We ran transition-state theory on optB88-vdW//r2SCAN+rVV10 on HfCl4 adsorbed on a full inhibitor layer of butyltrihydroxysilane (bound by Si(nBu)(OH)3 + H* → SiC4H11O2* + H2O; 2.8 per nm²), less one molecule per cell, on a-SiO2 with an OH site density of 4.1 sites/nm² (1.45 nm² periodic slab, gas held at 10 Pa) (remark: not checked against measurements; one patch of a glass that a learned potential made; the slab has a lower form; with estimated vibrations) and found that its log10 of the fractional coverage of physisorbed or chemisorbed intact molecules in equilibrium with the gas at 250 °C, not counting reactions is 0.0.